DFT results

* GaAs (F-43m), B on Ga's site at the coherent twin boundary on (111), a rotation twin, charge 0, relative to its site in the bulk: PBEsol on rescaled r²SCAN geometries (VASP) (remark: not checked against measurements) segregation energy E_seg (negative if favourable) in locally hexagonal stacking, 1.2 Å from the fault centre on the anion-face side 0.041 eV, segregation energy in a cubic-stacked layer 2.0 Å from the fault centre towards the cation face -0.014 eV
* hexagonal germanium (P6₃/mmc), substitutional Hf on the Ge site at the I3 (T2) (0001) stacking fault, charge state 0, relative to its bulk site: HSE06 on r²SCAN geometries (VASP) (remark: not checked against measurements) E_seg (hexagonal stacking, 1.2 Å from the fault midplane) 0.093 eV, E_seg (cubic stacking, 2.1 Å from the fault midplane) 0.133 eV, E_seg (hexagonal stacking, 5.3 Å from the fault midplane) 0.079 eV
* cubic indium monoarsenide (F-43m), interstitial hydrogen at an intrinsic stacking fault on the (111) plane, +1 charge state, referenced to its preferred bulk site on the energetically favored side of the polar fault: HSE06 on r²SCAN geometries (VASP) (remark: not checked against measurements; uncertain by about 0.005 eV from the potential step across the fault) site energy E_site for a position adjacent to 1 As and offset 2.0 Å from the middle of the fault toward the cation-polar face -0.040 eV
* GaP (F-43m), Te on P's site at the antiphase boundary on (110), after sliding sideways from the ideal structure, charge +1, relative to its site in the bulk: HSE06 on r²SCAN geometries (VASP) (remark: not checked against measurements; the reference site may not be converged) E_seg (1.0 Å from the fault midplane, coordinated by 1 P + 3 Ga) 0.292 eV, site energy ΔE for 4-fold Ga coordination, 2.9 Å from the central plane of the planar defect 0.061 eV, site energy ΔE for 4-fold Ga coordination, 4.8 Å from the central plane of the planar defect -0.013 eV
* hexagonal carborundum (P6₃mc), nitrogen occupying the carbon site at a single Shockley fault with (3,1) stacking on the (0001) plane, 4H, Zhdanov symbol read toward the Si-face, q = +1, referenced to its hexagonal site in bulk on the low-energy side of the polar stacking fault: HSE06 on r²SCAN geometries (VASP) (remark: not checked against measurements; uncertain by about 0.005 eV from the potential step across the fault) segregation energy in a cubic-stacked layer 0.9 Å from the fault centre towards the cation face 0.117 eV, relative energy of the site in a cubic-stacked layer 1.6 Å from the fault centre towards the anion-terminated face 0.040 eV, segregation energy E_seg (negative if favourable) in locally hexagonal stacking, 4.1 Å from the fault centre on the anion-face side 0.002 eV
* cubic aluminium nitride (F-43m), silicon replacing aluminum at the intrinsic stacking fault on the (111) plane, net charge +1, measured from its energy in the bulk on whichever side of the polar fault is lower in energy: PBEsol on rescaled r²SCAN geometries (VASP) (remark: not checked against measurements; uncertain by about 0.02 eV from the potential step across the fault) E_site at d = 0.3 Å from the fault center (cation-face side, hexagonal layer) 0.261 eV, segregation energy E_seg (negative if favourable) in locally hexagonal stacking, 2.2 Å from the fault centre on the anion-face side 0.449 eV, segregation energy in a cubic-stacked layer 2.8 Å from the fault centre towards the cation face 0.061 eV
* Ag (Fm-3m), Ca on Ag's site at the intrinsic stacking fault on (111), relative to its site in the bulk: RPBE on rescaled r²SCAN geometries (VASP) (remark: not checked against measurements) E_seg (hexagonal stacking, 1.2 Å from the fault midplane) -0.022 eV, E_seg (cubic stacking, 3.6 Å from the fault midplane) -0.008 eV
* cubic indium monophosphide (F-43m), silicon replacing indium at the intrinsic stacking fault on the (111) plane, net charge +1, measured from its energy in the bulk on whichever side of the polar fault is lower in energy: HSE06 on r²SCAN geometries (VASP) (remark: not checked against measurements; uncertain by about 0.005 eV from the potential step across the fault) E_site at d = 0.4 Å from the fault center (cation-face side, hexagonal layer) 0.029 eV, segregation energy E_seg (negative if favourable) in locally hexagonal stacking, 3.0 Å from the fault centre on the anion-face side 0.060 eV, segregation energy in a cubic-stacked layer 3.9 Å from the fault centre towards the cation face -0.009 eV
* cubic indium monoantimonide (F-43m), zinc replacing indium at the intrinsic stacking fault on the (111) plane, net charge -1, measured from its energy in the bulk on whichever side of the polar fault is lower in energy: PBEsol on rescaled r²SCAN geometries (VASP) (remark: not checked against measurements; uncertain by about 0.005 eV from the potential step across the fault) E_site at d = 0.5 Å from the fault center (cation-face side, hexagonal layer) 0.040 eV, segregation energy E_seg (negative if favourable) in locally hexagonal stacking, 3.3 Å from the fault centre on the anion-face side 0.022 eV, segregation energy in a cubic-stacked layer 4.3 Å from the fault centre towards the cation face 0.015 eV
* cubic elemental silicon (Fd-3m), Al_Si at the (111) extrinsic stacking fault, charge state -1, relative to its bulk site: PBEsol on rescaled r²SCAN geometries (VASP) (remark: not checked against measurements) E_seg (cubic stacking, 1.2 Å from the fault midplane) -0.025 eV, E_seg (hexagonal stacking, 2.0 Å from the fault midplane) -0.024 eV, E_seg (hexagonal stacking, 4.3 Å from the fault midplane) -0.027 eV
* cubic aluminium (Fm-3m), Li solute atom at an Al lattice site, coherent TB on (111),, referenced to the corresponding site in the bulk crystal: r²SCAN (VASP) (remark: not checked against measurements) E_seg (hexagonal stacking, 0.0 Å from the fault midplane) 0.030 eV, E_seg (cubic stacking, 2.3 Å from the fault midplane) -0.029 eV, E_seg (cubic stacking, 4.6 Å from the fault midplane) 0.013 eV, E_seg (cubic stacking, 6.9 Å from the fault midplane) 0.006 eV